Simulation summary

crystal & symmetry & system & functional & remark & result \\
\hline
GaInO$_4$Zn & P2/m & point defect N$_{O}$, Ga and Zn ordered in rows, charge 0, spin 1/2, on the O site with 2 Ga and 2 Zn at a mean 2.03 Å, about Cs symmetry, nucleus: Ga with 4 O at 1.87 to 2.20 Å and 1 N at 1.92 Å, 1.92 Å from the atom with the most spin, mean of 2 alike & DD-PBE0 on HSE06 geometries & the isotropic part lacks core polarization & isotropic hyperfine parameter a(⁶⁹Ga) -123 MHz; dipolar hyperfine coupling T(⁶⁹Ga) (A∥ = A$_{iso}$ + 2T) 1.56 MHz \\
CH on B-precovered Ir(111) (23.3 B/nm²) & - & 1.03 nm² cell & optB88-vdW//rev-vdW-DF2 & the same calculation in rev-vdW-DF2 missed its lab check on clean surfaces; the surface itself rearranges; the layer rearranges into a lower form than its reference; the search may have missed a lower arrangement of the layer & reaction energy of formation from gaseous CH$_4$ and gaseous H$_2$ -0.44 eV; change in adsorbate binding energy from the clean surface (positive = weakened, negative = strengthened) -0.93 eV \\